Crystal  Space group  System  Method  Remark  Result
rutile VO2  P42/mnm  spins ferromagnetic  PBE+U  -  net spin moment 0.33 μ_B/atom
ordered Zr$_{0.5}$Ti$_{0.5}$O$_2$  P2$_1$/m  +1.5% biaxial strain in the (100) plane, other dimensions held  GGA-PBE  -  mean nearest-neighbour distance 1.983 Å; minimum distance from O to its nearest neighbors 1.939 Å; maximum first-shell bond length around oxygen 2.158 Å
Al1 Ga1 In2 Se6  P-6m2  -  r²SCAN  doubtful  polycrystalline shear modulus in the Voigt-Reuss-Hill approximation 23.85 GPa; E$_{Hill}$ 63.91 GPa; elastic stiffness constant C$_{11}$ 93.59 GPa; elastic stiffness constant C$_{12}$ 68.66 GPa; elastic stiffness constant C$_{13}$ 37.72 GPa; elastic stiffness constant C$_{33}$ 123.2 GPa
NiAl  Pnma  -  r²SCAN  -  average DOS within approximately ±0.2 eV of the Fermi level 0.338 states/eV per atom
Hg1 In2 S4  P-42m  -  GGA-PBE  doubtful  hole effective mass (harmonic mean over directions) 0.454 mₑ
Cd6 S2 Se3 Te1  P3m1  -  GGA-PBEsol  -  bulk elastic modulus 52 GPa
ordered Hf$_{0.125}$Ti$_{0.875}$Si  Fmmm  +2% biaxial strain in the (100) plane  r²SCAN  -  average DOS within approximately ±0.4 eV of the Fermi level 0.550 states/eV per atom; E$_{strain}$ 6.786 meV per atom; mean in-plane stress σ$_∥$ (positive = tensile) 3.774 GPa
Cd1 Ge4 Mg3 O8  Pm  -  LDA  -  hole effective mass (harmonic mean over directions) 1.795 mₑ
Sn5SSeTe3  I4mm  -  GGA-PBE  doubtful: the gap is so narrow that the bands may be crossed or inverted  calculated E$_g$ (direct) 0.177 eV
La2MoN2O2  P-6m2  -  GGA-PBEsol  doubtful: it includes the strain energy of another functional's geometry  E$_{form}$ -1.75 eV per atom
beta-SbO2  C2/c  +3% uniaxial strain along [100], other dimensions held  PET-OMAD-S+D3(BJ) (machine-learned potential)  -  E$_{strain}$ 8.279 meV per atom; axial stress under uniaxial loading (tensile positive) 6.891 GPa
K1 La1 O6 Ru1 Sn1  F-43m  -  GGA-PBEsol  -  ρ 6.502 g cm⁻³; mean nearest-neighbour distance 2.138 Å; cell parameter a 7.960 Å; average Sn-site bond length (6 nearest neighbors) 2.019 Å